1. CoRuGa₂ [P4/mmm, no. 123]: DFT-r2SCAN interband ε2 (0.5 eV) 44, interband ε2 (0.75 eV) 33, interband ε2 (1 eV) 25, interband ε2 (1.25 eV) 25, interband ε2 (1.5 eV) 19, interband ε2 (2 eV) 15
2. FeAsO4 [Pmn21]: r2SCAN+U Neel temperature 136 K, mean field temperature 226 K, Curie Weiss temperature -312 K, magnon bandwidth 26 meV, fastest magnon speed 11 km/s, slowest magnon speed 5.2 km/s